DFT results

[r2SCAN] Ir7Zn [Fm-3m, cubic]: 450 nm reflectance = 73 %, 550 nm reflectance = 74 %, 633 nm reflectance = 75 %, 650 nm reflectance = 76 %
[r2SCAN] Sc2InSn3 [I41/amd]: 450 nm reflectance = 57 %, 550 nm reflectance = 59 %, 633 nm reflectance = 59 %, 650 nm reflectance = 60 %
[r2SCAN] Y5Co2B6 [R-3m, rhombohedral]: 450 nm reflectance = 53 %, 550 nm reflectance = 51 %, 633 nm reflectance = 47 %, 650 nm reflectance = 46 %
[r2SCAN] Ba2SrPd2 [P4/mbm]: 450 nm reflectance = 43 %, 550 nm reflectance = 50 %, 633 nm reflectance = 45 %, 650 nm reflectance = 45 %